{"formula": "clean Si(100)-p(2×2) (buckled dimers) + 6.8 HBr/nm²", "case": "recoil ejection of SiBr3(SiH) from the surface, kick along the outward normal to the group SiBr3(SiH) as a whole, which has 2 Si-Si bonds to the surface and whose Si lies 3.10 Å below the highest atom, 1.18 nm² cell at 0 K, one trajectory after a recoil of 7.341 eV", "xc": "r2SCAN molecular dynamics", "maximum pull-back force F_max(SiBr3(SiH)) [eV/Å]": 3.33, "upward displacement of the SiBr3(SiH) at maximum restoring force [Å]": 1.90, "ejection angle from the surface normal as the SiBr3(SiH) clears the surface [deg]": 14, "translational kinetic energy of SiBr3(SiH) parallel to the surface at the moment of escape [eV]": 0.01, "rotational and vibrational kinetic energy of SiBr3(SiH) on leaving the surface [eV]": 0.75, "kinetic energy in the slab upon escape of the SiBr3(SiH) species [eV]": 0.41}